Computed values

Q: What does r²SCAN+rVV10 give for Mo(CO)6 adsorbed on a full inhibitor layer of trimethoxy(propyl)silane (bound by Si(nPr)(OMe)3 → SiC5H13O2* + CH2O* + ½ H2; 2.0 per nm²) on clean Mo(110) (surface cell area 1.54 nm²) (remark: not checked against measurements)?
A: The molecular E_ads, negative for exothermic adsorption is -0.56 eV.

Q: What does ωB97M-V//ωB97X-D3(BJ) give for gaseous GaCl2(C2H4) (name: dichloro(ethylene)gallium) (remark: not checked against measurements)?
A: The adiabatic EA with the anion optimized to a complex of weakly interacting fragments is 2.86 eV.

Q: What does HSEsol give for Hf on Ge's site in alpha-quartz GeO2 (P3121) (in its lowest form at each charge) (remark: not checked against measurements)?
A: The lowest eigenvalue of the elastic dipole tensor in charge state 0 (positive for lattice expansion) is 1.7 eV, the P2 (q = 0), elastic dipole tensor eigenvalue with P1 ≤ P2 ≤ P3 (positive for expansion) is 4.1 eV and the P1 in the 0 charge state (elastic dipole principal values ordered P1 ≥ P2 ≥ P3, positive for dilatation of the crystal) is 7.0 eV.

Task: estimate the DD-PBE0 on HSE06 geometries result for the aluminum–vacancy complex (AlGa–VGa) in InGaZnO₄ (IGZO) (P2/m, #10) (Ga and Zn ordered in rows, charge -2, spin 1/2, about Cs symmetry, nucleus: Zn with 5 O at 1.99 to 2.08 Å, 2.08 Å from the atom with the most spin, mean of 2 alike).
Answer: Voronoi spin population of the atom -0.002 electrons

Task: estimate the B2GP-PLYP-D3(BJ)//ωB97X-D3(BJ) result for the gas-phase bond fission of GaH₂Cl yielding GaH₂ + Cl (remark: not checked against measurements).
Answer: D_0 4.55 eV

Q: What does rev-vdW-DF2 give for CHCCHC adsorbed on Co(0001)?
A: The Bader charge on the adsorbate (net) is -1.14 e, the work function shift on adsorption at 1 adsorbate per 0.85 nm² is -0.52 eV and the ω_max of the adsorbate (harmonic) is 3028 1/cm.

Task: estimate the r²SCAN (VASP) result for substitutional Bi solute on the As site at a coherent (111) twin boundary in GaAs (gallium arsenide) (F4̄3m, #216) (rotation twin, q = 0).
Answer: relaxation volume Ω_rel in the bulk-like region distant from the fault 15.4 Å^3

Q: What does ωB97M-V//ωB97X-D3(BJ) give for the gas-phase dissociation Ge(CH2SiMe3)Cl3⁻ → Ge(CH2SiMe3)Cl2 + Cl⁻ (remark: not checked against measurements)?
A: The fragmentation energy at 0 K is 1.71 eV.